{"formula": "corundum-type Ga2O3", "case": "Si in an interstitial position, in the q = +4 charge state", "xc": "DFT-PBEsol", "Si–O interatomic distance (6 closest O neighbours) [angstrom]": 1.81, "Si–O stretching force constant for the 6 nearest O neighbors [eV/Å²]": 5.5, "Si–Ga interatomic distance (2 closest Ga neighbours) [angstrom]": 2.44, "Si–Ga stretching force constant for the 2 nearest Ga neighbors [eV/Å²]": 10.0}